{"formula": "methylated a-SiO₂ slab modeling SiOCH, bearing 2.8 Si-CH₃ groups and 1.4 OH groups per nm²", "case": "reaction O-[C3H9Si]* + Ir(MeCp)(chd) → O-Ir(chd)* + [C3H9Si]MeCp (Ir(MeCp)(chd) = (1,3-cyclohexadiene)(methylcyclopentadienyl)iridium) at a full inhibitor layer of (dimethylamino)trimethylsilane (bound by SiMe3(NMe2) + H* → SiC3H9* + C2H7N; 0.7 per nm²), 1.45 nm² surface unit cell", "xc": "HSE06-D3(BJ)//r2SCAN+rVV10", "remark": "not checked against measurements; a higher saddle may lie on the way; one patch of a glass that a learned potential made; the slab may have a lower form", "TS energy relative to separated reactants [eV]": 2.88, "activation energy Ea referenced to the adsorbed state [eV]": 3.67}
{"formula": "bare Cu(111) slab", "case": "tricarbonyl(trimethylenemethane)ruthenium adsorbed on a full inhibitor layer of imidazole (bound by imidazole → C3H3N2* + ½ H2; 6.1 per nm²), less one molecule per cell,, 1.48 nm² surface unit cell", "xc": "r2SCAN+rVV10", "shortest distance from the molecule's O to an inhibitor's H [Å]": 2.40, "Δz of the precursor's Ru from the undisturbed layer's top heavy atom, positive above it [Å]": 2.4, "net molecular charge in the adsorbed state (Bader partitioning) [e]": -0.04}
{"formula": "amorphous HfO₂ with 6.7 OH per 100 Å² of surface", "case": "reaction O-H* + HfCpCl3 → O-HfCl3* + CpH (HfCpCl3 = trichloro(cyclopentadienyl)hafnium) at a full inhibitor layer of aniline (bound by aniline + OH* → C6H6N* + H2O; 4.2 per nm²), less one molecule per cell,, 1.19 nm² surface unit cell, gas-phase pressure of 10 Pa", "xc": "transition-state theory on ωB97M-V//r2SCAN+rVV10", "remark": "not checked against measurements; one patch of a glass that a learned potential made; with estimated vibrations", "log10 of the net turnover frequency in s⁻¹ at 150 °C, neglecting competing reactions": -8.3, "log10 of the net turnover frequency in s⁻¹ at 250 °C, neglecting competing reactions": -7.1, "log10 of the net turnover frequency in s⁻¹ at 350 °C, neglecting competing reactions": -6.3}
{"formula": "bare W(110)", "case": "reaction C5H7N2* + H2O → IMe + OH* at a full inhibitor layer of 1,3-dimethylimidazol-2-ylidene (bound by IMe → C5H7N2* + ½ H2; 3.4 per nm²), 1.48 nm² cell, gas at 10 Pa", "xc": "transition-state theory on r2SCAN+rVV10", "remark": "this method missed its lab check on layers' densities and losses; other bonds change too", "log10[k_des(product) (s⁻¹)] at 250 °C": 3.7, "decadic logarithm of the reaction probability per incident molecule at 250 °C": -7.6}